r²SCAN run on PdSe2 (Pa-3), strained +3.6% in shear between [110] and [001] finished: mean nearest-neighbor separation = 2.462 Å, shortest Pd–neighbor distance in the first coordination shell = 2.591 Å, maximum distance from Pd to its first-shell neighbors = 2.646 Å
r2SCAN+D3(BJ) run on AlSe2 (P-1), on the lattice of AlS2 finished: mean nearest-neighbor separation = 2.320 Å, avg. 1NN shell distance (Se site) = 2.382 Å
r²SCAN run on LaGa2Si2 (P-3m1), fixed LaAl2Si2 cell finished: mean nearest-neighbor separation = 2.622 Å, average distance from the Ga site to its 4 nearest neighbors = 2.506 Å
GGA-PBEsol run on Na2VS2F (C2/m), strained +1.12% in shear between [010] and [100] finished: mean nearest-neighbor separation = 2.369 Å, shortest V–neighbor distance in the first coordination shell = 2.393 Å, maximum distance from V to its first-shell neighbors = 2.409 Å
r²SCAN run on Cd3Cu2O5 (Immm), fixed Ca3Cu2O5 cell finished: mean nearest-neighbor separation = 2.050 Å, avg. 1NN shell distance (Cd site) = 2.470 Å
HSE run on CsTaBr6 (C2/m), fixed CsTaCl6 cell finished: mean nearest-neighbor separation = 2.649 Å, avg. 1NN shell distance (Br site) = 2.501 Å
GGA-PBEsol run on PdF2-type NiF2 (Pa-3), noncollinear tetrahedral spin configuration finished: mean nearest-neighbor separation = 2.011 Å
r²SCAN run on Pb3Hg3S2Te4 (P3m1), fixed Cd3Hg3S2Te4 cell finished: mean nearest-neighbor separation = 2.769 Å, average distance from the Pb site to its 4 nearest neighbors = 2.941 Å
rev-vdW-DF2 run on NbV2Se4Te2 (P3m1), fixed NbMo2Se4Te2 cell finished: mean nearest-neighbor separation = 2.608 Å, average distance from the V site to its 6 nearest neighbors = 2.512 Å
r²SCAN run on Zr3Ta4C7 (R3m), -4.5% biaxial strain in the (0001) plane, other dimensions held finished: mean nearest-neighbor separation = 2.198 Å, shortest C–neighbor distance in the first coordination shell = 2.172 Å, maximum distance from C to its first-shell neighbors = 2.274 Å
r²SCAN run on In2Cu2Sn3 (I4/mmm), fixed In2Au2Sn3 cell finished: mean nearest-neighbor separation = 3.024 Å, average distance from the Cu site to its 12 nearest neighbors = 3.044 Å
HSE run on Rb3SbO4 (Imm2), on the lattice of Cs3SbO4 finished: mean nearest-neighbor separation = 2.186 Å
GGA-PBEsol run on Ba2CdWO6 (Fm-3m), fixed Ba2MnWO6 cell finished: mean nearest-neighbor separation = 2.124 Å, average distance from the Cd site to its 6 nearest neighbors = 2.175 Å
GGA-PBEsol run on Fe2CoCuB4 (Imm2), -2.4% uniaxial strain along [100], other dimensions held finished: mean nearest-neighbor separation = 1.931 Å, shortest Fe–neighbor distance in the first coordination shell = 1.994 Å, maximum distance from Fe to its first-shell neighbors = 2.135 Å
GGA-PBEsol run on Sn4SSe2Te (P4mm), fixed Pb4SSe2Te cell finished: mean nearest-neighbor separation = 2.847 Å, avg. 1NN shell distance (Sn site) = 3.064 Å
HSE06+D3 run on C10H8Br2F2Sb2Pt (P-1), +2% (100) biaxial strain, out-of-plane dimension fixed finished: mean nearest-neighbor separation = 1.356 Å, shortest C–neighbor distance in the first coordination shell = 1.080 Å, maximum distance from C to its first-shell neighbors = 1.399 Å